DFT results

Ag1 C1 Ru1 Y2 in P4/mmm, Ta at the Y position (TaY), 1 of 12 replaced by DFT (PBEsol) -> density of states within about 0.4 eV of the Fermi level 0.450 states/eV per atom
Nb2W2S7Te in P3m1, Sb substituting for W (site 2 of 2), 1 in 6 by GFN1-xTB (tight binding) -> density of states within about 0.4 eV of the Fermi level 0.687 states/eV per atom
Cu5 S7 Si2 in C2 by DFT-LDA -> density of states within about 0.4 eV of the Fermi level 0.422 states/eV per atom
Mg1 N1 Zr3 in Pm3̄m, neutral Mg on the Zr site (MgZr), periodic cell with 35 atoms by DFT-LDA -> density of states within about 0.4 eV of the Fermi level 0.565 states/eV per atom
ordered Sn₀.₁Ge₀.₉ in I4̄m2, neutral Ge vacancy (VGe) (site 5 of 5), periodic cell with 30 atoms by MS2 -> density of states within about 0.4 eV of the Fermi level 0.193 states/eV per atom
Co1 Ni4 Pd1 in Cmmm by HSE06 hybrid DFT (remark: doubtful: the cell isn't fully relaxed) -> density of states within about 0.4 eV of the Fermi level 0.325 states/eV per atom, spin polarisation near the Fermi level -38.81 %, largest spin moment on one atom 2.392 μB
Au3 Mn1 Pd12 in P4/mmm by r2SCAN meta-GGA -> density of states within about 0.4 eV of the Fermi level 1.016 states/eV per atom, largest spin moment on one atom 4.271 μB
ZrTiPd2Cu2Al2 in P-4m2, W substituting for Ti, 1 in 4 by SOGGA -> density of states within about 0.4 eV of the Fermi level 0.372 states/eV per atom